DFT results

[GGA-PBEsol] La2Ag2O5 (C2/m, no. 12): volume = 15 Å³/atom
[HSE06] Zr3PdNiCuAl3 (P-6, no. 174): density of states within about 0.4 eV of the Fermi level = 0.465 states/eV per atom
[HSE06] Mg6S5Se(010) (C2/m, no. 12), 16.6 Å thick layer: surface energy = 1.0 J/m2
[HSE06] Fe3CoPt4(110) (P4/mmm, no. 123), 5.7 Å thick layer (remark: doubtful: the cells may be in different spin or electronic states, so their differences needn't come from the stated change): net moment = 1.8 μB/atom
[r2SCAN+SOC] Sr3Mg4Au4 (Immm, no. 71), point defect Pt_Au (9-fold site), substitution level 1/12: density of states within about 0.4 eV of the Fermi level = 0.446 states/eV per atom
[rev-vdW-DF2] BiSbSeTe2 (R-3m, no. 166), 2D sheet, 1 monolayer: mean electron mass = 0.09 m_e
[GGA-PBEsol] MgY2In9 (P4/mmm, no. 123), neutral point defect V_In (site 1 of 4), 24-atom simulation cell, with respect to the elemental phases (remark: doubtful): defect formation energy = 0.6 eV
[HSE06] PdPtGe (P4/nmm, no. 129), neutral point defect O_i, calculated in a cell of 24 atoms: density of states within about 0.4 eV of the Fermi level = 0.164 states/eV per atom